At the r2SCAN+rVV10 level, a-(SnO$_2$)$_{0.484}$(Ga$_2$O$_3$)$_{0.137}$(ZnO)$_{0.273}$(Al$_2$O$_3$)$_{0.106}$ (remark: a learned potential made the glass) shows a high-frequency dielectric constant of 3.81 and a relative permittivity ε$_r$ (static) of 13.7. According to r2SCAN+rVV10, a-SiO$_{0.898}$N$_{0.735}$ (remark: a learned potential made the glass) has a high-frequency dielectric constant of 3.03 and a relative permittivity ε$_r$ (static) of 5.90. At the r2SCAN+rVV10 level, a-(SiO$_2$)$_{0.515}$(Y$_2$O$_3$)$_{0.156}$(ZrO$_2$)$_{0.287}$(B$_2$O$_3$)$_{0.042}$ (remark: a learned potential made the glass) shows a high-frequency dielectric constant of 3.26 and a relative permittivity ε$_r$ (static) of 12.0. At the r2SCAN+rVV10 level, a-(Al$_2$O$_3$)$_{0.235}$(ZrO$_2$)$_{0.432}$(SiO$_2$)$_{0.333}$ (remark: a learned potential made the glass) shows a high-frequency dielectric constant of 3.27 and a relative permittivity ε$_r$ (static) of 11.3.